Calculated properties

Compound, System, Method, Remark, Rise in potential energy 1.2 fs into the simulation [eV], Rise in potential energy 7.1 fs into the simulation [eV], Rise in potential energy 13 fs into the simulation [eV], Rise in potential energy 19.1 fs into the simulation [eV], Rise in potential energy 25.4 fs into the simulation [eV], Rise in potential energy 32.1 fs into the simulation [eV]
chlorinated monoclinic HfO2(-111) bearing 2.3 terminal Cl/nm² and 6.9 μ-Cl/nm², "one impact of a neutral 25 eV Ar atom, incident along the surface normal, impact point 0.1 Å from the centre of the widest gap among the topmost atoms, path 0.14 Å from O at 0.6 Å below the top and 1.89 Å from Hf at 0.1 Å below the top, substrate at 0 K, depths relative to the highest host atom, positive downward", r²SCAN molecular dynamics, "the total energy wasn't well conserved; one trajectory, not a mean", -0.02, 0.04, 0.47, 1.88, 4.41, 6.91